| Formula | Space group | Case | Method | Remark | Result |
|---|---|---|---|---|---|
| C | #227 | substitutional nickel dopant (NiC), charge state +1, 1 unpaired electron, free-carrier scattering neglected, defect concentration 1 × 10²⁰ cm⁻³ | HSE06 (partly with r²SCAN force constants) + T-matrix and Boltzmann transport | the same calculation in r2SCAN missed its lab check on dopants that give free carriers; leaves out scattering by the defect's spin or reorientation; rough, as its spin state depends on the k-points; rough, as a distortion around the defect is nearly unstable | κ_lat at 300 K with boundary scattering (L = 20 nm) 61.2 W/m-K; κ_lat at 300 K with boundary scattering (L = 100 nm) 154 W/m-K; κ_lat at 300 K with boundary scattering (L = 1000 nm) 258 W/m-K |
| bixbyite In2O3 | Ia-3 | interstitial Li, charge +1, no free-carrier scattering | r²SCAN + T-matrix and Boltzmann transport | this method missed its lab check on dopants that give free carriers; the defect's scattering is probably a little low | lattice thermal conductivity at 300 K for a defect concentration of 1 × 10¹⁷ cm⁻³ 13.4 W/m-K; k_L (300 K, defect conc. 1e18 cm⁻³) 13.4 W/m-K; lattice thermal conductivity at 300 K for a defect concentration of 1 × 10¹⁹ cm⁻³ 13.3 W/m-K; κ_L at 300 K with 1 × 10²⁰ defects/cm³ 12.6 W/m-K; lattice thermal conductivity κ_L (300 K, 1e21 defects/cm³) 9.63 W/m-K |